Simulation summary

r²SCAN+rVV10 shifted to the HSE06 gap run on LaHBrCl [R3m] finished: refractive index at 589 nm (E ⊥ c) = 2.06, index of refraction along c at a wavelength of 589 nm = 1.95
r²SCAN+rVV10 shifted to the HSE06 gap run on CrSbSe3 [Pnma, No. 62] finished: a-axis refractive index at 589 nm = 4.52, n (E ∥ b, λ = 589 nm) = 4.71, index of refraction along c at a wavelength of 589 nm = 4.48
r²SCAN+rVV10 shifted to the HSE06 gap run on K4Nb2OS10 [Pca21, No. 29] finished: a-axis refractive index at 589 nm = 2.33, n (E ∥ b, λ = 589 nm) = 2.45, index of refraction along c at a wavelength of 589 nm = 2.45
r²SCAN+rVV10 shifted to the HSE06 gap run on Ba3AlP3 [Cmce, No. 64] finished: a-axis refractive index at 589 nm = 3.52, n (E ∥ b, λ = 589 nm) = 3.26, index of refraction along c at a wavelength of 589 nm = 3.13
r²SCAN+rVV10 shifted to the HSE06 gap run on Ba(SH)I [P63mc, No. 186] finished: refractive index at 589 nm (E ⊥ c) = 1.91, index of refraction along c at a wavelength of 589 nm = 1.88
r²SCAN+U shifted to the HSE06 gap run on Mg2Co3O8 [P-1, No. 2] finished: refractive index (589 nm, 28° from c) = 2.62, n(589 nm) at 21° from the a axis = 2.84, refractive index at 589 nm for light polarized at 32° to b = 3.18
r²SCAN shifted to the HSE06 gap with spin–orbit coupling run on LiBi2TaS6 [R3, No. 146] finished: refractive index at 589 nm (E ⊥ c) = 4.55, index of refraction along c at a wavelength of 589 nm = 3.98
r²SCAN+rVV10 shifted to the HSE06 gap run on CsNbS3 [P21/m] finished: index of refraction at 589 nm for light polarized perpendicular to the ab-plane = 2.50, a-axis refractive index at 589 nm = 2.70, n (E ∥ b, λ = 589 nm) = 3.89